Simulation summary

crystal & symmetry & system & theory & remark & result & expt. \\
\hline
orthorhombic lutetium sesquisulfide (Lu$_2$S$_3$) & Fddd, No. 70 & - & HSE06 hybrid DFT & - & calculated E$_{gap}$ 2.61 eV & Lu2S3 (corundum, R-3c): band gap = 3.18 eV \\
(0 4 1)-oriented orthorhombic RhPd$_4$Ga$_2$Ge surface & Pbam, No. 55 & - & r2SCAN+rVV10 & - & surface energy per unit area 1.55 J m-2 & - \\
YbZrS3 & R-3 & - & r2SCAN+rVV10 & - & E$_f$ -2.06 eV per atom & - \\
(0 1 0)-oriented CrB-type nickel monoboride surface & - & - & RPBE & - & ΔE_C (RPBE) 3.01 eV & - \\
hexagonal Co$_3$BeGe$_2$ & P-6m2, No. 187 & NSP calculation & r2SCAN meta-GGA & - & density ρ 7.28 g/cm³; cohesive energy per atom 4.22 eV per atom; density of states at the Fermi level 0.97 per eV per atom & - \\
rhombohedral AgTeO$_3$ & R3, No. 146 & - & r2SCAN meta-GGA & - & net spin moment 0.00 μB per atom & - \\
trigonal AlTiAsO$_6$ & P321, No. 150 & F$_{\mathrm{i}}$ center & r2SCAN, against HSE06's band edges & - & donor transition level below the conduction band minimum 1.43 eV; E$_A$ − E$_V$ 2.54 eV; deepest defect energy level (above the VBM or below the CBM, whichever is closer) 1.43 eV & - \\
hexagonal Y$_3$ZrTiSn$_3$ & P-6c2, No. 188 & - & r2SCAN meta-GGA & - & E$_f$ -0.72 eV per atom & - \\
trigonal ditantalum carbide (Ta$_2$C) & P-3m1, No. 164 & - & r2SCAN meta-GGA & - & density ρ 14.91 g/cm³; energy above the convex hull of competing phases 87 meV atom⁻¹; cohesive energy per atom 8.45 eV per atom; density of states at the Fermi level 0.31 per eV per atom & Ta2C (hexagonal): cohesive energy = 8.58 eV per atom (atomization energy from thermochemical data at 298 K); Ta2C (phase not stated): density = 15.1 g/cm³ (298 K, specific gravity relative to water) \\
triclinic SrTh$_4$(AsO$_4$)$_6$ & P1, No. 1 & - & r2SCAN meta-GGA & - & density ρ 5.85 g/cm³; energy above the convex hull of competing phases -17 meV atom⁻¹; cohesive energy per atom 5.66 eV per atom & - \\
tetragonal Ca$_3$Re$_5$O$_{20}$ & I-4, No. 82 & - & r2SCAN meta-GGA & the magnetic order is undecided & site magnetic moment (max.) 0.14 μB; net magnetization 0.03 T; magnitude of the spin polarization at the Fermi level 99 % & - \\
monoclinic MgCdAs$_4$ & P2$_1$/c, No. 14 & - & r2SCAN meta-GGA & - & net spin moment 0.00 μB per atom & - \\